Computed values

## CrAl (space group Fd3̄m)
r2SCAN meta-GGA results
average electron effective mass: 1.70 m_e

## BaSrZnS₃ (space group Pnma)
r2SCAN+rVV10 results
average electron effective mass: 0.50 m_e

## Cu3(TeO3)2F2 (space group C2/m)
r2SCAN+rVV10 results
average electron effective mass: 17.00 m_e

## Rb2TlCl3 (space group Immm)
r2SCAN+rVV10 results
average electron effective mass: 0.78 m_e

## K3RhO3 (space group P-1)
r2SCAN meta-GGA results
average electron effective mass: 3.40 m_e

## AlGeF5 (space group Immm)
r2SCAN meta-GGA results
average electron effective mass: 0.98 m_e

## CoFeSb₄O₁₂ (space group Cmmm)
r2SCAN+U results
average electron effective mass: 0.29 m_e

## Rb₂Te (space group P6₃/mmc)
r2SCAN+rVV10 results
average electron effective mass: 0.26 m_e